Calculations on tetragonal La5Ga4Al (P4/mmm) with DFT (r2SCAN) yield a g(E_F) of 0.39 per eV per atom.

With DFT (r2SCAN), we obtain for monoclinic ZrTeO5 (C2/c) a C11 of 518 GPa, a C12 of 47.8 GPa, a C13 of 137 GPa, a C22 of 402 GPa, a C23 of 128 GPa and a C33 of 315 GPa.

With r²SCAN+U, we obtain for tetragonal Ba2LaTi2O7 (I4/mmm) a Ba 5d partial density of states at the Fermi level per eV per Ba atom of 0.009, a La 5d partial density of states at the Fermi level per eV per La atom of 0.037, a La 4f partial density of states at the Fermi level per eV per La atom of 0.028, a Ti 3d partial density of states at the Fermi level per eV per Ti atom of 0.42 and an O 2p partial density of states at the Fermi level per eV per O atom of 0.020.

With DFT (r2SCAN), we obtain for orthorhombic Sc5Si4 (Pnma) (remark: metallic, and in good metals electrons carry most of the heat) a B/G ratio of 1.63, a longitudinal wave velocity of 7.21 km s⁻¹, a transverse wave speed c_T of 4.19 km s⁻¹, an average sound velocity of 4.65 km s⁻¹, a Debye characteristic temperature of 519 K and a minimum lattice thermal conductivity κ_min of 1.2 W/m-K.

With r²SCAN+rVV10, we obtain for tetragonal PdAuBi4 (I4/mcm) an abs(C_Q) for Bi of 119 MHz and a Bi NQR frequency ν_NQR (highest line) of 18.7 MHz.

Calculations on orthorhombic Ba5SrCa2 (Pmc2_1) with DFT (r2SCAN) yield a calculated band gap of 0.00 eV.

With DFT (r2SCAN), we obtain for tetragonal LuPaO4 (P4/mmm) a d_NN(Pa–O) of 2.29 Å and a d_NN(Lu–O) of 2.32 Å.

Calculations on CsCaInCl6 (P312) with r²SCAN+rVV10 yield an abs(C_Q) for Ca of 0.735 MHz, a Ca NQR frequency ν_NQR (highest line) of 0.157 MHz, an EFG tensor eigenvalue V_zz for In of -0.59 ×10²¹ V/m², an indium electric field gradient (EFG) asymmetry parameter of 0.00, an abs(C_Q) for In of 11.1 MHz and an In NQR frequency ν_NQR (highest line) of 1.84 MHz.

Calculations on rhombohedral Ba3As (R-3m) with r²SCAN+rVV10 yield a number of electrons in occupied 5p states per Ba atom of 6.0, a normalized first moment of the occupied Ba 5p projected density of states about E_F of -14.52 eV, a number of electrons in occupied 4s states per As atom of 1.8, a normalized first moment of the occupied As 4s projected density of states about E_F of -9.70 eV, a number of electrons in occupied 4p states per As atom of 5.0 and a normalized first moment of the occupied As 4p projected density of states about E_F of -1.79 eV.

With DFT (r2SCAN), we obtain for tetragonal Na4CdTl3 (P-4m2) a spectral width of the hyperbolic regime of 0.00 eV and an avg. Im ε_inter for λ from 800 to 2500 nm of 27.

With DFT (r2SCAN), we obtain for monoclinic SnRuSe (P2_1/c) a rigidity modulus of 39.8 GPa, a Young's modulus E of 107 GPa, a Poisson's ratio ν of 0.34, a calculated density of 8.13 g/cm³, a bulk modulus of elasticity of 108 GPa and an A_U of 1.2.

Calculations on tetragonal NpCuPO (P4/nmm) with DFT (r2SCAN) yield an intraband plasma frequency of 0.43 eV, a root-mean-square Fermi velocity of 1.36 ×10⁵ m/s, an electrical resistivity times electron MFP of 402 ×10⁻¹⁶ Ω m², a smallest principal plasma frequency of 0.31 eV, a largest principal value of ω_p of 0.47 eV and a ρλ along the most favorable axis of 315 ×10⁻¹⁶ Ω m².

Calculations on the 99Ru Mössbauer parameters of tetragonal CaLaRu2Ge2 (P4mm) with DFT (r2SCAN) yield a Ru Mössbauer isomer shift with respect to ruthenium metal of -0.43 mm/s, a Ru quadrupole interaction eQV_zz of 0.42 mm/s, an EFG tensor eigenvalue V_zz for Ru of 5.39 ×10²¹ V/m² and a ruthenium electric field gradient (EFG) asymmetry parameter of 0.50.

With DFT (r2SCAN), we obtain for Fe2Te3Se (Pm) a normalized volume derivative of the magnetic moment, (V/M)(dM/dV) of 0.59 and a bulk modulus of elasticity of 45.4 GPa.

With hybrid DFT (HSE06), we obtain for rhombohedral Ba2Co9O14 (R-3) a largest sphere-integrated Co moment magnitude of 2.60 μB.

Calculations on tetragonal Sr2Ag6P5 (I4/mmm) with DFT (r2SCAN) yield a lightness in the CIE L*a*b* color space of 65, a redness (a*) of -1, a CIE 1976 b* coordinate of -2 and a chroma C* of 3.

With r²SCAN shifted to the HSE06 gap, we obtain for rhombohedral CsNa2NpF6 (R3) a n_∞ of 1.51, an optical permittivity ε_opt of 2.28, a real refractive index (589 nm) of 1.52, a static electronic birefringence of 0.008, a birefringence Δn at 589 nm of 0.012 and an Abbe's number of 44.

Calculations on monoclinic Li3Y2ScS6 (C2/m) with r²SCAN shifted to the HSE06 gap yield a n(589 nm, E ⊥ ab) of 2.39, a refractive index at 589 nm for light polarized along a of 2.52 and a n_b(589 nm) of 2.52.

With r²SCAN+U, we obtain for rhombohedral CrPu(BO3)2 (R-3) a net spin moment of 0.80 μB per atom.

With r²SCAN+U, we obtain for CsTl2UCl6 (R3) a saturation magnetization of 0.092 T.

With r²SCAN + spin-orbit coupling, we obtain for monoclinic LiS2 (P2_1/c) a valence-band spin splitting Δ_v of 0.00 meV, a valence-band linear Rashba/Dresselhaus spin-splitting coefficient of 0.00 eV Å, a conduction band spin-splitting energy of 0.00 meV and a conduction-band spin-splitting coefficient α of 0.00 eV Å.

With hybrid DFT (HSE06), we obtain for CsCoAmSe3 (Cmcm) a calculated E_g (direct) of 1.38 eV.

Calculations on tetragonal Zr2Ir2In (P4/mbm) with DFT (r2SCAN) yield a rigidity modulus of 60.6 GPa, a Young's modulus E of 162 GPa, a Poisson's ratio ν of 0.34, a calculated density of 11.9 g/cm³, a bulk modulus of elasticity of 168 GPa and an A_U of 0.27.

Calculations on orthorhombic Rb2KPuO5 (Immm) with r²SCAN shifted to the HSE06 gap yield a refractive index at 589 nm for light polarized along a of 2.02, a n_b(589 nm) of 1.97 and a n (E ∥ c, λ = 589 nm) of 1.99.